## manganese fluoride (Mn2F3) [F-43m]
HSE06 results
volume per atom: 20.5 A^3/atom

## tin germanide (Sn3Ge) [Pmma]
r2SCAN results
volume per atom: 32.1 A^3/atom

## K2AsSe3 [C2/m]
r2SCAN+rVV10 results
volume per atom: 33.6 A^3/atom

## indium aluminum titanium oxide (InAl2TiO6) [Pna21]
r2SCAN+U results
volume per atom: 10.7 A^3/atom

## MoAu5P4 [P-1]
r2SCAN+rVV10 results
volume per atom: 17.0 A^3/atom

## tantalum dinitride [P-6m2]
r2SCAN results
volume per atom: 10.5 A^3/atom

## indium gallium sulfide (InGa3S6) [Pnma]
r2SCAN+rVV10 results
volume per atom: 21.9 A^3/atom

## LaYGa2O6 [I-4]
r2SCAN+rVV10 results
volume per atom: 12.9 A^3/atom

## NbO(SeO3)F [C2/c]
r2SCAN+rVV10 results
volume per atom: 13.5 A^3/atom

## rubidium lead trichloride [P4/nmm]
r2SCAN+rVV10 results
volume per atom: 29.0 A^3/atom

## molybdenum gallium carbide (Mo3GaC2) [P63/mmc]
r2SCAN results
volume per atom: 12.1 A^3/atom

## GeV2S7 [P1]
r2SCAN+rVV10 results
volume per atom: 20.5 A^3/atom

## Nd2CuRhO6 [P21/c]
r2SCAN results
volume per atom: 11.9 A^3/atom

## zirconium titanium oxide (ZrTi2O5) [Cmcm]
r2SCAN+U results
volume per atom: 12.8 A^3/atom

## ZnAlPO [C2/c]
r2SCAN+rVV10 results
volume per atom: 16.4 A^3/atom

## TaAu2 intermetallic [I4/mmm]
r2SCAN results
volume per atom: 17.6 A^3/atom

## BaGeO2(SO4) [P21/c]
r2SCAN results
volume per atom: 14.6 A^3/atom

## lithium iron dioxide [Fdd2]
HSE06 results
volume per atom: 12.8 A^3/atom

## barium scandium oxide (Ba3Sc4O9) [R-3]
HSE06 results
volume per atom: 14.3 A^3/atom

## copper molybdenum telluride (Cu2Mo2Te5) [P-3]
r2SCAN+rVV10 results
volume per atom: 23.9 A^3/atom

## 2H delafossite YCuO2
r2SCAN+U results
volume per atom: 15.3 A^3/atom

## cobalt scandium zirconium oxide (CoSc2ZrO6) [R3]
r2SCAN+U results
volume per atom: 11.7 A^3/atom

## LaGeP2 [P21]
r2SCAN+rVV10 results
volume per atom: 22.3 A^3/atom

## Sc2Sn [P63/mmc]
r2SCAN results
volume per atom: 22.7 A^3/atom

## BaCaGe [Pnma]
r2SCAN results
volume per atom: 33.3 A^3/atom

## LaAlSiS5 [P21/c]
r2SCAN+rVV10 results
volume per atom: 21.5 A^3/atom

## Au2CmBr5 [Fddd]
r2SCAN+rVV10 results
volume per atom: 30.8 A^3/atom

## FeScTaO5 [P21/c]
r2SCAN+U results
volume per atom: 12.9 A^3/atom

## zirconium vanadium sulfide (ZrV2S5) [C2/m]
r2SCAN+rVV10 results
volume per atom: 19.1 A^3/atom

## copper iron scandium oxide (CuFeSc2O6) [Ibca]
r2SCAN+U results
volume per atom: 11.2 A^3/atom

## tellurium disulfide [C2], without spin polarization
r2SCAN+rVV10 results
volume per atom: 27.0 A^3/atom

## aluminum phosphide (Al9P) [P4/m]
r2SCAN results
volume per atom: 15.7 A^3/atom